DFT results

We ran HISS on monoclinic TlAu3O6 in C2/m, monoclinic and found that its computed band gap is 3.42 eV. When neutral Ar_i in tetragonal Ba2Au5Ge3 in P-4m2, tetragonal (30-atom cell, from the pure elements) is calculated with vdW-DF2 (remark: doubtful: it includes the strain energy of another functional's geometry), the formation energy is 4.81 eV. When orthorhombic Y4IrTe3 in Cmmm, orthorhombic is calculated with SG4, the density of states within about 0.4 eV of the Fermi level is 0.621 states/eV per atom. When Co_Cu in orthorhombic SrCu2O3 in Cmmm, orthorhombic (8.33% Co) is calculated with DFT (r2SCAN) (remark: doubtful: the cells may be in different spin or electronic states, so their differences needn't come from the stated change), the mean distance from the doped site to its 4 nearest neighbours is 1.860 Å. When a rhombohedral CoNi(0001) slab in R-3m, rhombohedral (8.0 Å film) is calculated with DFT-PBEsol, the surface energy is 2.27 J/m². We ran DFT-PBEsol on a sheet of HfTiV2Se8 and found that its lattice constant a is 3.434 Å, its lattice constant b is 11.93 Å and its height between the outermost atoms is 3.232 Å. We ran DFT (r2SCAN) on Os_Ru in FeSi-type ruthenium monosilicide (1 in 16) and found that its lattice constant a is 4.709 Å, its mean distance from the doped site to its 13 nearest neighbours is 2.700 Å and its change in volume per atom is 0.208 %. We ran PET-OMAD-S+D3(BJ) (machine-learned potential) on HfPt2S6 in R-3 (remark: doubtful: it relaxed to a cell whose proportions differ from the given one's by over 8%) and found that its formation energy is -0.83 eV per atom. We ran hybrid DFT (HSE06) on the (010) surface of Hf2ZrIn3 in Cmmm (19.7 Å film) and found that its computed band gap is 0.00 eV. We ran r2SCAN+D3(BJ)-ATM on Al substituting for Zn (site 2 of 2) in CdHg2Zn2Te5 in P1 (1 in 6) (remark: doubtful: the k-mesh, or the interpolation on it, may be too coarse) and found that its substitution energy is 0.87 eV. When neutral V_Sb (site 3 of 4) in rhombohedral ordered In0.8Al0.2P0.2Sb0.8 in R3m, rhombohedral (30-atom cell) is calculated with DFT (r2SCAN), the density of states within about 0.4 eV of the Fermi level is 0.125 states/eV per atom. When Fe_Cu in hexagonal Hf3Cu2Zn3 in P-62m, hexagonal (1 in 6) is calculated with hybrid DFT (HSE06) (remark: doubtful: it includes the strain energy of another functional's geometry), the substitution energy is 0.40 eV. When neutral V_Ge (site 9 of 11) in trigonal ordered Sn0.25Ge0.6875Si0.0625 in P3m1, trigonal (48-atom cell) is calculated with DFT (r2SCAN), the largest shift of a host atom is 2.043 Å. We ran DFT (r2SCAN) on neutral V_Te (site 5 of 6) in orthorhombic ordered Cd0.375Zn0.625Te in Pmm2, orthorhombic (32-atom cell, from the pure elements) and found that its formation energy is 2.81 eV. When neutral Ti_Ga (site 1 of 2) in hexagonal TiGa6 in P6_3/mmc, hexagonal (28-atom cell) is calculated with WC (remark: doubtful: the average over energy may be far from the value at the Fermi level itself, and can even change the other way), the density of states within about 0.4 eV of the Fermi level is 0.432 states/eV per atom. When CaYAl2Si2 in C2/m is calculated with r2SCAN+SOC, the computed band gap is 0.00 eV.